Calculated properties

crystal	space group	functional	VB effective density of states at 300 K [per cm³]	VB1–VB2 splitting in the spin channel of the VBM [eV]	absolute energy difference between the majority- and minority-spin VBMs [eV]
Co2Fe3P6TeO24	P1	r2SCAN+U	3.1e+20	0.67	0.73
RbNiRhBr₆	P312, trigonal	r2SCAN+U+rVV10	1.1e+21	0.00	0.01
CrPSe	P213	r²SCAN	4.8e+19	0.05	0.17
SrCoF6	R-3	r2SCAN+U	5.5e+20	0.04	0.41
Cs₂UI₄Cl₂	C2/m, monoclinic	r2SCAN+U	3.3e+19	0.19	0.38
Rb₃LiU₃Se₈	R3̄m, rhombohedral	r2SCAN+rVV10	3.7e+20	0.00	0.98
V₄OF₁₁	P1, triclinic	r2SCAN+U	3.8e+20	0.04	2.94
Rb₃YPu₂O₉	P3m1, trigonal	r²SCAN	6.1e+20	0.03	0.96
KNaPuCl₆	P3̄1c, trigonal	r2SCAN+rVV10	2.4e+20	0.00	0.78
Rb₃MoF₈	Cmc2₁, orthorhombic	r2SCAN+U	9.1e+20	0.00	0.41
Hg₃VSe₂F₆	C2/m, monoclinic	r2SCAN+U+rVV10	1.4e+21	1.42	1.50
LiNpCl₆	R3̄, rhombohedral	r2SCAN+rVV10	7.3e+20	0.23	0.86